the Σ9 (5 5 11)/(1 1 13)[1-10] asymmetric tilt grain boundary in fcc Al
functional: r²SCAN
remark: may depend on the cell's size
site-to-nucleus distance of the largest interstitial site: 2.20 Å

(-1 5 -4)/(-1 2 -1) asymmetric tilt grain boundary with a 19.1° misorientation about [111] in fcc Cu
functional: r²SCAN
remark: a lower structure may exist; may depend on the cell's size
site-to-nucleus distance of the largest interstitial site: 1.95 Å